Calculations on interstitial O near the interface of SiO2 on Si0.75Ge0.25(110) strained to Si (0.3 Å into the Si0.75Ge0.25 from interface 1, bonded to 2 Si at charge 0, bonded to 2 Si at charge -2) with r²SCAN (remark: one site in one model; shallow levels aren't counted) yield an equilibrium defect charge state across the full band gap of Si0.75Ge0.25 of 0.00 e.